With PBE+D3(BJ), we obtain for bismuth on the tin site (site 4 of 4) in monoclinic ordered SnS<sub>1.75</sub>Se<sub>0.25</sub> [Pm, no. 6] (sublattice concentration 1/8) a ΔE<sub>sub</sub> of 1.23 eV.
Calculations on the (11-20) surface of PbSnSTe [R3m] (8.8 Å film) with PW91 yield an ionization potential (IP) of 4.62 eV.